formula	space group	system	method	theoretical E_gap [eV]	observed
SnSi5C6	Cm	-3.6% biaxial strain in the (001) plane	GFN1-xTB (tight binding)	2.45	-
Nb2S2SeTe	P3m1	on the lattice of Mo2S2SeTe	PBE+D3(BJ)	0.00	-
Pb2Zr2N3F3	Pmmm	at 15 GPa	r²SCAN+rVV10	0.00	-
NaLiAl2O4	C2/m	+3.6% shear strain between [001] and [010]	HSE06@PBE	7.37	-
H2SeO3	P1	at 6 GPa	rev-vdW-DF2	3.75	-
InB5N3P3	Amm2	-	r²SCAN+D3(BJ)	0.00	-
W2S3Se	Cm	-	GFN1-xTB (tight binding)	1.64	-
W6Ir5Pt	Pmm2	at 2.5 GPa	PW91	0.00	-
GeSi5	C2/m	-	HSE06	1.16	-
MoSe2 (molybdenum diselenide)	-	two-dimensional (2D) nanosheet, -1% biaxial strain in its plane	PBEsol	1.55	-
CoCu5	P4/mmm	-	RPBE	0.00	-
La2ScAlO6	R-3	-2% biaxial strain in the (0001) plane	PBEsol	4.35	-
MgSnO2	P4mm	-	PBE+D3(BJ)	1.46	-
MnN	P63mc	-	PBEsol	0.00	-
HfPd6Ge3Si3	P-6m2	-	r²SCAN	0.00	-
BaMgGe	P4/nmm	-	PBE	0.00	-
ordered Sr0.5Ca0.5O	P-6m2	-	PBE0@PBE	5.66	-
rock-salt rubidium bromide	Fm-3m	at 0.5 GPa	PBE+SOC	4.13	RbBr (rocksalt, Fm-3m) at ambient pressure: band gap = 7.4 eV
Sc2AlBi3	P-6m2	on the lattice of Sc2AlSb3	PW91	0.00	-
Fe3PdN	Pm-3m	on the lattice of Fe3NiN	PBEsol	0.00	-
NaLiTe	P4/nmm	-	r²SCANh	3.44	-
Hf2GeSiO8	I-4m2	+4.5% shear strain between [110] and [001]	HSE06@PBE	6.74	-
Bi2Te3 (bismuth telluride)	R-3m	+1% biaxial strain in the (0001) plane, other dimensions held	GW (G0W0@PBE)	0.45	unstrained Bi2Te3 (R-3m): band gap = 0.15 eV (0 K)
PbCdTe2	P-6m2	at 1.5 GPa	LDA	0.00	-
Ge6STe5	P1	+0.5% biaxial strain in the (001) plane	HSE06@PBE	0.77	-
Ti2PBr	P-6m2	+2% biaxial strain in the (0001) plane	MS2	0.00	-
potassium nitrate-IV	-	-	HSE06@PBE	4.98	-
Cu3P (copper(I) phosphide)	P-3m1	-	PBEsol	0.00	-
ordered In0.75Ga0.25Bi	P-43m	-	HSE06	0.00	-
zinc-blende gallium phosphide	F-43m	-	GW (G0W0@PBE)	2.11	band gap = 2.26 eV (zinc blende, indirect)
TaTiS4	P-6m2	-	PBE+D3(BJ)	0.00	-
ordered Ta0.5Nb0.5Ru3	P4/mmm	+1.6% biaxial strain in the (001) plane	PBEsol	0.00	-